formula, space group, case, method, remark, ionization potential (IP) [eV]
In3Ga3SSe5, -, "Zn substituting for Ga (next to 1 In, 2 S and 1 Se) in a sheet, 1 in 9", HSE06, doubtful, 6.21
rhombohedral HfTiSnS6, R3, "nanosheet, 2-layer", HSE06+D3(BJ), "doubtful: the cells may differ in a second way, such as a distortion that only some of them made, so their differences needn't come from the stated change", 7.16
tetragonal LaYO2Te(100) surface, I4mm, film 8.0 angstroms in thickness, r2SCAN+rVV10, -, 2.88
monoclinic Bi3GaO6(001) surface, P21/c, film 12.2 angstroms in thickness, HISS+SOC, "doubtful: the cells may differ in a second way, such as a distortion that only some of them made, so their differences needn't come from the stated change", 5.62
VSe2H, -, "neutral hydrogen vacancy in a sheet, 48-atom supercell", HISS, -, 6.61
Ag2SnSe2Te, Cmc21, "(010) surface, 7.5 Å film", HISS, -, 5.91
tetragonal TiGeO4(100) surface, I-4m2, film 9.3 angstroms in thickness, HSE06, -, 8.01
tetragonal Tl2PtCl5Br(100) surface, I4mm, film 13.8 angstroms in thickness, BEEF-vdW, -, 7.14
NiWO4, P21/c, "(010) surface, 4.7 Å film", r²SCAN, -, 7.98
rhombohedral MgCd2HgTe4(11-20) surface, R3m, film 11.5 angstroms in thickness, GGA-PBEsol, -, 5.23
C3NH5Br, -, "iodine on the bromine site in a sheet, 16.7% I-doped", GGA-PBEsol, doubtful, 6.52
orthorhombic LaI3, Cmcm, "nanosheet, 2-layer", HSE06+D3(BJ), -, 6.57
tetragonal BaAgSF(100) surface, P4/nmm, film 12.6 angstroms in thickness, HSE06, -, 4.51
BaCa2P2, P-3m1, "(10-11) surface, 10.8 Å film", r2SCAN+D3(BJ)-ATM+SOC, -, 3.29
rhombohedral RbScS2(11-20) surface, R-3m, film 7.6 angstroms in thickness, HSE06, -, 5.04
rhombohedral Zn2In2O5(11-20) surface, R3m, film 6.9 angstroms in thickness, GGA-PBEsol, -, 5.77
CaS2O6, -, "scandium on the calcium site in a sheet, site fraction 1/4", MS1, -, 2.97
tetragonal Ta2MoSi2(100) surface, P4/mbm, film 6.5 angstroms in thickness, GGA-PBEsol, -, 4.54
In2Ga4Te5Se, Cm, "sheet, 2 layers", r2SCAN+D3(BJ), doubtful, 5.14
monoclinic HfTiS2Se2, C2/m, "nanosheet, layer count 1", rVV10, -, 5.67
rhombohedral AcFBrI, R3m, "nanosheet, layer count 1", r2SCAN+D3(BJ), doubtful, 6.98
IrSiTe, P21/c, "(100) surface, 5.8 Å film", HSEsol, -, 5.73
monoclinic MgZn3SeTe3(010) surface, Cm, film 10.7 angstroms in thickness, BEEF-vdW, -, 5.65
trigonal PtSeTe, P-3m1, "nanosheet, layer count 1", vdW-DF-C09, -, 5.01
hexagonal CmCl3(10-10) surface, P63/m, film 12.7 angstroms in thickness, GGA-PBEsol, -, 7.41
CaC4O4, I41/amd, "(110) surface, 4.9 Å film", HISS, -, 8.50
monoclinic HfSnS4, C2/c, "nanosheet, layer count 1", WC, -, 6.69
KBr3, P-1, "(001) surface, 7.0 Å film", r²SCAN, -, 6.36
orthorhombic ScAgSnS3(010) surface, Cmcm, film 6.8 angstroms in thickness, r²SCAN, -, 5.46
monoclinic BaO6Br2(010) surface, C2/c, film 8.1 angstroms in thickness, r²SCAN, -, 7.38
RbGeO6I, P312, "(11-20) surface, 10.1 Å film", GGA-PBEsol, -, 6.51
Rb2Na3Br5, C2/m, "(010) surface, 8.9 Å film", r²SCAN, -, 5.74